DFT results

## Zr$_3$VFe$_4$ (No. 123)
r²SCAN results
plasma frequency: 4.78 eV
rms Fermi velocity: 4.41 ×10⁵ m/s
resistivity times mean free path: 10.4 ×10⁻¹⁶ Ω m²
lowest plasma frequency: 4.09 eV
highest plasma frequency: 5.09 eV
resistivity times mean free path along best axis: 9.11 ×10⁻¹⁶ Ω m²

## LiCo8O16 (P1)
r2SCAN+U results
calculated band gap: 1.35 eV

## MgIn$_5$Ga$_2$ (No. 139)
r²SCAN results
electrons per atom (filled shells, In 5s): 1.3
band centre from the Fermi level (filled shells, In 5s): -4.86 eV
electrons per atom (filled shells, In 5p): 1.9
band centre from the Fermi level (filled shells, In 5p): -3.56 eV
electrons per atom (filled shells, Ga 4s): 1.4
band centre from the Fermi level (filled shells, Ga 4s): -4.96 eV

## Zr$_2$AuP (No. 166)
r²SCAN results
absorption of a small sphere in water (400 to 700 nm): 16 μm²/μm³
absorption of a small sphere in water (700 to 1350 nm): 5.1 μm²/μm³